Formula & Space group & System & Functional & Remark & Result \\
\hline
rhombohedral Ga$_4$NPAs$_2$ & No. 160 & - & r2SCAN meta-GGA & - & density of states within about 0.2 eV of the Fermi level 0.058 states/eV per atom \\
Ru3NiGeSi3 & Pm & on the lattice of Pt3NiGeSi3 & DFT (PBEsol) & - & density of states within about 0.2 eV of the Fermi level 0.765 states/eV per atom \\
rhombohedral PtCoO$_2$ & No. 166 & +3% uniaxial strain along [0001], other dimensions held & DFT (PBEsol) & doubtful & density of states within about 0.2 eV of the Fermi level 0.212 states/eV per atom \\
NbAs2 & C2/m & - & vdW-DF-C09 & doubtful & density of states within about 0.2 eV of the Fermi level 0.091 states/eV per atom \\
orthorhombic FeNi$_2$Sn$_3$ & No. 65 & - & DFT (PBEsol) & - & density of states within about 0.2 eV of the Fermi level 0.614 states/eV per atom \\
trigonal HfMoN$_2$ & No. 164 & - & DFT (PBE) & doubtful & density of states within about 0.2 eV of the Fermi level 0.286 states/eV per atom; mean Fermi velocity 3.458 10⁵ m/s \\
orthorhombic ScNbGa$_2$ & No. 25 & - & DFT (PBE) & - & density of states within about 0.2 eV of the Fermi level 0.694 states/eV per atom; mean Fermi velocity 3.057 10⁵ m/s \\
trigonal VPtSSe$_3$ & No. 156 & -1.5% biaxial strain in the (0001) plane & PBE+D3(BJ) & - & density of states within about 0.2 eV of the Fermi level 0.431 states/eV per atom; spin polarisation near the Fermi level 73.67 %; largest spin moment on one atom 1.333 μB; energy relative to the unstrained cell 3.928 meV/atom; mean in-plane stress, positive in tension -2.180 GPa \\
shandite-type Co$_3$In$_2$S$_2$ & - & - & DFT-LDA & - & density of states within about 0.2 eV of the Fermi level 0.737 states/eV per atom \\
cubic AlCNi$_3$ & No. 221 & - & DFT (PBEsol) & - & density of states within about 0.2 eV of the Fermi level 0.407 states/eV per atom \\
rutile NbO$_2$ & - & - & revPBE & - & density of states within about 0.2 eV of the Fermi level 0.537 states/eV per atom \\
cubic Ba$_2$PSbS$_6$ & No. 225 & - & PW91 & - & density of states within about 0.2 eV of the Fermi level 0.452 states/eV per atom \\